{"compound": "XeF2 on the bare (101) surface of anatase TiO2", "system": "coverage 0.86 per nm², reacted: split into Xe (unbound) and 2 × F (on Ti), 2 Xe-F bonds opened", "method": "HSE06-D3//r2SCAN+rVV10", "remark": "not checked against measurements; other products may be lower", "reactive adsorption energy from the gas (negative if exothermic) [eV]": -1.84}
{"compound": "amorphous Al2O3 with 7.2 OH per nm²", "system": "reaction O-H* + HfCl4 → O-HfCl3* + HCl at a full inhibitor layer of acetic acid (bound by AcOH + OH* → C2H3O2* + H2O; 5.4 per nm²), less one molecule per cell,, 1.11 nm² cell, gas at 10 Pa", "method": "transition-state theory on optB88-vdW//r2SCAN+rVV10", "remark": "not checked against measurements; one patch of a glass that a learned potential made; the reference layer relaxed to a lower form; the slab has a lower form; with estimated vibrations", "log10 of the net rate per site in s⁻¹, ignoring competing reactions (150 °C)": -8.8, "log10 of the net rate per site in s⁻¹, ignoring competing reactions (250 °C)": -4.6, "log10 of the net rate per site in s⁻¹, ignoring competing reactions (350 °C)": -2.2}